Calculated properties

V₂ZrHfS₄Se₄ (C2/m, No. 12) by rev-vdW-DF2 → average distance from the V site to its 6 nearest neighbors 2.428 Å
V₂TeSe₆ (C2/m, No. 12) by r²SCAN+rVV10 → average distance from the V site to its 6 nearest neighbors 2.533 Å
VIn₂F₆ (C2/m, No. 12) by DFT (PBEsol) → average distance from the V site to its 6 nearest neighbors 1.873 Å
VSnPtTe6 (Cm) by r2SCAN meta-GGA → average distance from the V site to its 6 nearest neighbors 2.771 Å
Pt₂VHfS₈ (P2/m, No. 10) by rev-vdW-DF2 → average distance from the V site to its 6 nearest neighbors 2.403 Å